Computed values

* tungsten sulfoselenide (WSeS) [P-3m1, #164], n-type carriers: HSE06 + SOC maximum power factor per unit relaxation time (PF/τ) for Seebeck magnitudes ≥ 100 μV/K at 900 K 28 ×10¹⁰ W/(m K² s)
* GaAlS3 [Cc, #9]: DFT-r2SCAN Ga root mean square displacement (1D RMSD) at 298 K 0.098 Å, Al root mean square displacement (1D RMSD) at 298 K 0.097 Å, S root mean square displacement (1D RMSD) at 298 K 0.104 Å
* K3Y2CrSe6 [C2/m]: r²SCAN + SOC magnetocrystalline anisotropy constant 0.0012 MJ/m³, magnetocrystalline anisotropy energy 0.0024 meV per magnetic atom
* BaLa2Cr2O7 [I4/mmm]: r²SCAN + SOC magnetocrystalline anisotropy constant -0.038 MJ/m³, magnetocrystalline anisotropy energy -0.019 meV per magnetic atom